Computed values

1. trigonal Hg3SSe2 (P3m1), constrained to the Cd3SSe2 lattice: HSE06 calculated band gap 0.00 eV